compound; system; functional; remark; intrinsic-atomic-orbital (IAO) charge of Ga (ground state) [e]
SiO2/GaN(1-100); "Ga atom (bonded to 2 N at 1.89 to 1.94 Å and 1 Ga at 2.46 Å; 2.8 Å from the defect's centre; 1.9 Å into the GaN from the interface) at an N vacancy with added 2 H (charge +3; 0.3 Å into the amorphous SiO2 from the interface) in a stack"; HSE06; "one small model of the interface; atoms move off their sites; the passivant doesn't stay bonded at the defect; a lower structure may be missing"; 0.57
Al0.25Ga0.75N coherently grown on (0001)-oriented GaN; "Ga atom (bonded to 3 N at 1.88 Å and 1 H at 1.93 Å; bonded to the added H; 1.7 Å into the GaN from the interface at the Ga face (0001) of GaN) at interstitial H (charge +1; 0.2 Å into the Al0.25Ga0.75N from the interface at the Ga face (0001) of GaN) in a stack"; HSE06; "one small model of the interface; the alloy is an ordered stand-in"; 0.86
Al2O3/Al0.25Ga0.75N(0001); "Ga atom (bonded to 1 O at 1.84 Å and 3 N at 1.94 Å; bonded to the added O; 1.1 Å into the Al0.25Ga0.75N from the interface at the Ga face (0001) of Al0.25Ga0.75N) at a Ga dangling bond (backed by three N) with added OH (charge 0; 0.3 Å into the amorphous Al2O3 from the interface at the Ga face (0001) of Al0.25Ga0.75N) in a stack"; HSE06; "one small model of the interface; the glass has partly ordered"; 0.94